Calculated properties

ordered Zr0.75Ti0.25O2 (space group P-43m)
functional: PBE0
computed bandgap: 5.93 eV

ScNbSi4 (space group F222)
functional: DFT-PBE
remark: doubtful: it includes the strain energy of another functional's geometry
formation enthalpy: -0.47 eV per atom

ordered K0.8Na0.2Cl (space group R-3m), biaxially strained by +2.4% in the (0001) plane
functional: MACE-MPA-0 (machine-learned potential)
E_strained − E_unstrained: 2.986 meV atom⁻¹
direction-averaged in-plane stress σ_ip (positive for tension): 0.643 GPa

Cs2Ba2Cl3Br3 (space group Pmm2), constrained to the Cs2Pb2Cl3Br3 lattice
functional: optB88-vdW
remark: doubtful
harmonic average of the effective mass of holes over crystal directions: 1.160 m_0

Ga3AlN4 (space group P3m1), at 10 GPa
functional: PET-MAD-S 1.6 (machine-learned potential)
volume per atom: 10.6 Å³ per atom

ScInAlN3 (space group Cm), biaxially strained by -1.2% in the (001) plane
functional: PET-MAD-S 1.6+D3(BJ) (machine-learned potential)
E_strained − E_unstrained: 3.830 meV atom⁻¹
direction-averaged in-plane stress σ_ip (positive for tension): -4.924 GPa

TiWO5 (space group Pm)
functional: PET-OMat-S (machine-learned potential)
remark: without LO-TO splitting
maximum zone-center phonon frequency (no LO-TO splitting): 808 cm^-1

ordered Cd0.5Zn0.5Se (space group R3m)
functional: DFT-PBE
volume per atom: 26.6 Å³ per atom

ordered Al0.5In0.5N (space group R-3m)
functional: PET-OMAD-S+D3(BJ) (machine-learned potential)
volume per atom: 10.1 Å³ per atom

Ta2SiC (space group P4/mmm)
functional: DFT-PBEsol
formation enthalpy: 0.08 eV per atom

LaLuO3 (space group P3m1)
functional: TPSS
computed smallest valence-to-conduction band gap at the same k-point: 4.543 eV
experimental value: LaLuO3 (perovskite, Pnma): optical gap = 5.6 eV

Na4VSiF12 (space group R-3m)
functional: MACE-MPA-0 (machine-learned potential)
remark: without LO-TO splitting
maximum zone-center phonon frequency (no LO-TO splitting): 748 cm^-1

MnFePtNi (space group Pmmm), under biaxial strain of +1.5% in the (001) plane, other dimensions fixed
functional: DFT-PBE
total magnetic moment per atom: 1.82 μB/atom

Y2Sc3N5 (space group I4/mmm)
functional: DFT-PBE
formation enthalpy: -2.05 eV per atom

Na2ZnGe (space group Cmcm), sheared by +3.6% between the [010] and [100] axes
functional: PET-MAD-S 1.6 (machine-learned potential)
E_strained − E_unstrained: 0.950 meV atom⁻¹
τ: 0.375 GPa

HfZrTiN3 (space group P3m1), +3% biaxial strain in the (0001) plane, other dimensions held
functional: PET-OMAD-S (machine-learned potential)
E_strained − E_unstrained: 31.69 meV atom⁻¹
direction-averaged in-plane stress σ_ip (positive for tension): 14.74 GPa

vacancy-ordered double perovskite Cs2SnBr6 (space group Fm-3m)
functional: r2SCAN+SOC
computed smallest valence-to-conduction band gap at the same k-point: 1.726 eV

Sn6O (space group P-31m)
functional: DFT (LDA)
remark: doubtful: it includes the strain energy of another functional's geometry
formation enthalpy: -0.19 eV per atom

Ta3Mo (space group P4/mmm)
functional: DFT (LDA)
lowest zone-centre optic mode frequency (negative when imaginary): 129.0 cm^-1

MgCdZn2S4 (space group Amm2), +3.6% biaxial strain in the (010) plane
functional: WC
harmonic average of the effective mass of holes over crystal directions: 0.412 m_0

Sc2InAl2N5 (space group Immm), +1.5% axial strain in the [100] direction
functional: DFT-PBEsol
harmonic average of the effective mass of holes over crystal directions: 0.577 m_0
E_strained − E_unstrained: 2.809 meV atom⁻¹
σ_uniaxial (tensile > 0): 5.825 GPa

Bi2Sb4Se2Te7 (space group Cm), under biaxial strain of +3% in the (100) plane, other dimensions fixed
functional: PBE+D3(BJ)
mean nearest-neighbor separation: 2.984 Å
min. Sb–1NN distance: 2.790 Å
longest Sb–neighbour distance in the first coordination sphere: 3.227 Å

CdZn3Se2Te2 (space group Pm), at 0.5 GPa
functional: DFT (LDA)
remark: doubtful
harmonic average of the effective mass of holes over crystal directions: 0.441 m_0

MgSnSSe (space group R3m)
functional: DFT-PBEsol
ρ_calc: 4.745 g/cm^3
mean nearest-neighbor separation: 2.742 Å
cell length a: 3.956 Å
c: 19.68 Å
average Sn-site bond length (6 nearest neighbors): 2.928 Å